{"formula": "ordered GeTe0.5S0.5", "sg": "No. 26", "xc": "r²SCAN+D4", "magnetic moment per atom [Bohr magnetons per atom]": 0.00}